Computed values

compound; system; method; remark; result
N vacancy near the interface of SiO2 on Si3N4 (model 2); a-Si3N4, 6.3 Å from interface 2, 3-Si-bonded site, E_F at a-Si3N4 VBM, chemical potential from the N2 molecule; HISS; "one site in one model; the defect moves or rebonds away from this site; not converged with the cell's size; not checked against measurements"; "E^f (q = -2) 11.36 eV; E^f (q = -3) 15.99 eV"
interstitial H near the interface of Al2SiO5 on GaN(0001); 2.8 Å into the amorphous Al2SiO5 from interface 2, the N face, (000-1), of GaN against Al2SiO5, bonded to 1 O at charge +1, bonded to 1 Al at charge -1, Fermi level at the VBM of GaN, against H2 molecules; HISS; "one site in one model; its depth differs with its charge; not checked against measurements"; E^f (q = +1) -3.70 eV
CN on the (111) surface of iridium precovered with 5.8 nitrogen atoms per nm²; 1.03 nm² surface supercell; rev-vdW-DF2; this method missed its lab check on clean surfaces; "ΔE_f (vs. CH4(g), NH3(g), H2(g)) 2.71 eV; change in adsorption energy relative to the clean surface (positive = weaker binding) 0.31 eV"
SiHI2 adsorbed on Ni/Si-terminated NiSi(111) precovered with 1.9 acac per nm²; 1.54 nm² cell, acac: acetylacetonate; rev-vdW-DF2; this method missed its lab check on clean surfaces; ΔE_f (vs. HI(g), SiH4(g), H2(g)) -2.49 eV
SiH2I adsorbed on Si-terminated IrSi(011) (b < a < c) precovered with 5.1 F nm⁻²; 1.57 nm² surface supercell; optB88-vdW//rev-vdW-DF2; "the same calculation in rev-vdW-DF2 missed its lab check on clean surfaces; a bond is so stretched that an adsorbate may be little more than its pieces; an adsorbed state may be short-lived"; ΔE_f (vs. SiH4(g), HI(g), H2(g)) -2.68 eV
water impurity in amorphous Ga2O3 (one extra H2O, in molecular form or as two OH groups); at a site beside a void where it rests at charge 0 as two hydroxyls, with O bonded to Ga at 1.82 Å, Ga at 2.08 Å, and O bonded to Ga at 1.88 Å, Ga at 1.98 Å, Fermi level at the conduction band minimum, against water vapour; HSE06; "a learned potential made the glass; not checked against measurements, and a related check on crystals missed; without dispersion; one site in one model"; defect formation energy E^f[X^q] for q = 0 -1.30 eV
AlF2 adsorbed on an aluminum-terminated Al3Ta(110) slab precovered with 8.6 carbon atoms per nm²; 1.4 nm² surface supercell; rev-vdW-DF2; "this method missed its lab check on clean surfaces; the surface itself rearranges; the layer rearranges into a lower form than its reference; the layer has a lower arrangement that the search missed; may include a further rebuilding of the surface"; formation energy, ΔE_form, using solid Al, HF gas and H2 gas as references -4.54 eV
Si vacancy near the interface of SiO2 on the (1-100) face of 4H-SiC; 0.2 Å into the 4H-SiC from interface 2, at a site bonded to 3 C + 1 O, Fermi level at the VBM of 4H-SiC, against Si; HSE06; "one site in one model; not checked against measurements"; "E^f (q = -2) 12.65 eV; E^f (q = -3) 15.80 eV; E^f (q = -4) 19.50 eV"
Ru(cyclo[CCHCHCHCHCH]) on RuAl(110) (Ru/Al-terminated); -; RPBE//rev-vdW-DF2; "the same calculation in rev-vdW-DF2 missed its lab check; an adsorbate's ring lies on the surface, and has nearly left its metal"; formation energy, ΔE_form, using solid Ru, CH4 gas and H2 gas as references 8.02 eV
CH2C(O)CHCCH adsorbed on Al-terminated NiAl(100); -; rev-vdW-DF2; this method missed its lab check; ΔE_f (vs. CH4(g), H2O(g), H2(g)) 3.25 eV
CH3CCH3 adsorbed on Al/Cu-terminated η2-CuAl(001) (axes b < c < a); -; RPBE//rev-vdW-DF2; the same calculation in rev-vdW-DF2 missed its lab check; reaction energy of formation from gaseous CH4 and gaseous H2 2.98 eV
CCHCHCHO adsorbed on Pt(111); -; rev-vdW-DF2; this method missed its lab check; ΔE_f (vs. CH4(g), H2O(g), H2(g)) 4.71 eV
Si vacancy near the SiO2/Si(111) interface; 8.0 Å inside the Si as measured from interface 1, site with 4 bonds to Si, E_F = 0 (VBM of Si), relative to elemental Si; HSE06; "one site in one model; not checked against measurements"; "E^f (q = +2) 4.20 eV; E^f (q = +1) 4.04 eV; E^f (q = 0) 4.03 eV; E^f (q = -2) 5.73 eV"
interstitial hydrogen near the interface of a HfO2 layer on Ga-terminated GaAs(001); 5.4 Å into the GaAs from interface 2, the lower cation-terminated (001) face of GaAs against HfO2, bonded to 1 As + 1 Ga at charge +1, bonded to 1 Ga at charge -1, Fermi level at the VBM of GaAs, against H2 molecules; HISS; "one site in one model; not checked against measurements"; "E^f (q = +1) 0.59 eV; E^f (q = 0) 1.99 eV"
HfNF3/HfN(100) with mixed Hf/N termination; -; optB88-vdW//rev-vdW-DF2; the same calculation in rev-vdW-DF2 missed its lab check; ΔE_f [Hf(s), HF(g), NH3(g), H2(g) reference] -8.89 eV
atomic hydrogen on the Si-terminated (011) surface of MnP-type RhSi (lattice axes b < a < c), precovered with 20.2 Rh atoms per nm²; 1.58 nm² surface supercell; rev-vdW-DF2; this method missed its lab check on clean surfaces; "E_form (ref. H2(g)) -0.54 eV; change in adsorption energy relative to the clean surface (positive = weaker binding) -0.26 eV"
O_i close to the Ge(001)–Al2O3 boundary; 6.7 Å into the Ge from interface 2, the lower (001) face of Ge against Al2O3, bonded to 2 Ge at charge 0, Fermi level at the VBM of Ge, against O2 molecules; HISS; "one site in one model; not converged with the cell's size; not checked against measurements"; E^f (q = 0) -1.57 eV
TiCpCl2 adsorbed on Si/Ti-terminated Ti5Si3(0001); -; optB88-vdW//rev-vdW-DF2; "the same calculation in rev-vdW-DF2 missed its lab check; the program warned about an electronic state; an adsorbate's ring lies on the surface, and has nearly left its metal"; ΔE_f [Ti(s), CH4(g), HCl(g), H2(g) reference] -1.25 eV
Co(iPr-dad) adsorbed on Co/Si-terminated CoSi(100) precovered with 15.4 Si per nm²; 1.56 nm² cell, iPr-dad: 1,4-diisopropyl-1,4-diazabutadiene; r2SCAN+rVV10//rev-vdW-DF2; "the same calculation in rev-vdW-DF2 missed its lab check on clean surfaces; the surface itself rearranges; the layer rearranges into a higher form than its reference, and a lower one may exist; the layer is metastable; the slab's lower magnetic state isn't used"; ΔE_f [Co(s), CH4(g), NH3(g), H2(g) reference] 6.28 eV
H(ads) on Rh(211) predosed with O to 5.6 atoms per nm²; 1.07 nm² surface supercell; rev-vdW-DF2; "this method missed its lab check on clean surfaces; the search may have missed a lower arrangement of the layer"; "E_form (ref. H2(g)) -0.44 eV; change in adsorption energy relative to the clean surface (positive = weaker binding) 0.13 eV"
SiH2Cl adsorbed on a silicon-terminated CoSi2(111) slab precovered with 5.4 cobalt atoms per nm²; 1.12 nm² surface supercell; optB88-vdW//rev-vdW-DF2; the same calculation in rev-vdW-DF2 missed its lab check on clean surfaces; "ΔE_f (vs. SiH4(g), HCl(g), H2(g)) -2.98 eV; change in adsorption energy relative to the clean surface (positive = weaker binding) -1.26 eV"
interstitial C near the interface of Al2O3 on 4H-SiC(0001); 1.0 Å into the amorphous Al2O3 from interface 1, the Si face, (0001), of 4H-SiC against Al2O3, bonded to 1 O + 1 Si at charge +2, bonded to 1 Al + 1 H + 1 O + 1 Si at charge -2, Fermi level at the VBM of 4H-SiC, against graphite; HSE06; "one site in one model; includes a wider rearrangement of the stack; not checked against measurements"; "E^f (q = +2) 1.51 eV; E^f (q = +1) 2.61 eV; E^f (q = 0) 4.19 eV"
oxygen interstitial close to the amorphous ZrO2/amorphous Al2O3 interface; 4.4 Å into the amorphous ZrO2 from interface 2, bonded to 2 O + 1 Zr at charge +2, bonded to 3 Zr at charge -2, Fermi level at the VBM of amorphous ZrO2, against O2 molecules; r2SCAN; "one site in one model; includes a wider rearrangement of the stack; the defect moves or rebonds away from this site; its depth differs with its charge; not checked against measurements"; E^f (q = -2) 2.75 eV
N_O near the interface of the SiO2-capped polar faces of GaN; 1.2 Å into the amorphous SiO2 from interface 2, the N face, (000-1), of GaN against SiO2, at a site bonded to 2 Si, Fermi level at the VBM of GaN, against N2 molecules and O2 molecules; HISS; "one site in one model; not checked against measurements"; "E^f (q = 0) 4.17 eV; E^f (q = -1) 6.28 eV"